crystal & case & theory & VBM depth below vacuum [eV] \\
\hline
phenacite-type germanium nitride(0001) surface & 4.6 Å thick film & HSE06@PBE & 6.91 \\